Calculated properties

Compound	Space group	System	Theory	Remark	Result
intermetallic PtNi$_{2}$Cu$_{3}$(0001) slab	R$\bar{3}$m	18.8 Å thick film	GGA-PBEsol	-	work function φ 5.18 eV
TiVGe	I4/mmm	(001) surface, 13.8 Å film	GGA-PBEsol	-	calculated band-gap energy 0.00 eV
intermetallic Sc$_{8}$Fe$_{2}$InGa$_{5}$	I4/mmm	-	r²SCAN	-	volume per atom 18.1 Å³/atom
Mg6PtAg2	P-3m1	(10-10) surface, 4.1 Å film	GGA-PBEsol	doubtful	work function φ 3.41 eV
NaSr$_{4}$B$_{3}$N$_{6}$	Im$\bar{3}$m	neutral Sr self-interstitial, cell size N$_{atoms}$ = 28	DD-PBE0	-	calculated largest spacing between adjacent energy levels near the Fermi level 1.751 eV; calculated highest occupied to lowest unoccupied eigenvalue gap 1.727 eV
barium zinc germanide Ba$_{3}$Zn$_{4}$Ge$_{2}$	C2/m	(010)-oriented surface, 4.4 Å thick film	r²SCAN	-	calculated band-gap energy 0.00 eV
potassium palladium nickel hydride K$_{2}$PdNiH$_{6}$	P$\bar{3}$m1	Cu substituting for Ni, site fraction 1/6	GGA-PBEsol	-	density of states within about 0.4 eV of the Fermi energy 0.124 states/eV per atom
MgRh2NiN	P4/mmm	neutral Mg vacancy, 30-atom cell, from the pure elements	PET-OMat-S (machine-learned potential)	-	formation energy 2.44 eV
dysprosium silver telluride DyAgTe$_{2}$	P$\bar{4}$2$_{1}$m	(100)-oriented surface, 3.5 Å thick film	DFT-LDA	-	calculated band-gap energy 0.53 eV
intermetallic TiCrCo$_{2}$	P4/mmm	neutral Co antisite on the Ti site, cell size N$_{atoms}$ = 32	PBEsol+DMFT	-	maximum long-time d-shell magnetic moment in the paramagnetic phase 3.070 μ_B; largest instantaneous d-shell moment m$_{inst}$ 3.430 μ_B
silver gold oxide AgAu$_{5}$O$_{4}$	C2/m	-	r²SCAN	-	density 11.59 g cm⁻³; mean NN distance 2.024 angstrom; lattice parameter a 9.926 angstrom; b-axis length 6.636 angstrom; cell length c 5.565 angstrom; angle between the a and c axes of the conventional cell 115.3 degrees
intermetallic Mg$_{2}$Au$_{4}$AgZn	P4/mmm	neutral Au antisite on the Ag site, 32-atom supercell, elemental reference states	GAM	doubtful: it includes the strain energy of another functional's geometry	formation energy -0.03 eV
barium gold oxide BaAuO$_{2}$	C2/m	(110)-oriented surface, 14.7 Å thick film	PBEsol+D3(BJ)	doubtful: it includes the strain energy of another functional's geometry	surface energy 1.40 J/m^2
intermetallic AuCu$_{2}$Zn(100) slab	I4/mmm	7.5 Å thick film	GGA-PBEsol	doubtful: the k-mesh, or the interpolation on it, may be too coarse	density of states within about 0.2 eV of the Fermi energy 0.312 states/eV per atom
intermetallic TiVFeCo	F$\bar{4}$3m	-	GGA-PBEsol	-	lowest optical-branch frequency at the BZ center (negative for an imaginary mode) 205.7 cm⁻¹
Fe2Pd2Ni3Pt3	P1	-	GGA-PBEsol	-	net spin moment 0.96 μ_B/atom